Calculations on a neutral Ge interstitial in V10Ge7 (P-31m) (34-atom cell, V-rich) with PET-OMat-S (machine-learned potential) yield a formation energy E_f of 1.61 eV.

With SevenNet-l3i5 (machine-learned potential), we obtain for a neutral Ge interstitial in GeO4Sn (C2/m) (36-atom cell, from the pure elements) a formation energy E_f of -0.46 eV.